When Mg2NCl (R-3m) is calculated with optB88-vdW, the calculated bandgap is 2.51 eV.

When Na2CaSnSTe3 (Cm) is calculated with vdW-DF, the calculated bandgap is 1.02 eV.

When Al2S3 (Cm) is calculated with HSE06+D3(BJ), the calculated bandgap is 2.72 eV. In experiments on Al2S3 (wurtzite), the band gap is 4.1 eV (298 K).

We ran HSE06 on BaCa2I2Br4 (C2) and found that its calculated bandgap is 5.38 eV.

When Heusler MnNi2Al is calculated with HISS, the calculated bandgap is 0.00 eV.

When BaSrZn2O2S2 (P3m1) is calculated with LC-ωPBE, the calculated bandgap is 8.69 eV.

When CsLiSeO4 (F-43m) is calculated with HSE06, the calculated bandgap is 6.14 eV.

We ran rVV10+SOC on CsY2TlS4 (P-6m2) and found that its calculated bandgap is 1.69 eV.